formula, symmetry, method, E_f [eV per atom]
LiScN2I2, P21/c, PET-OMat-S (machine-learned potential), -0.80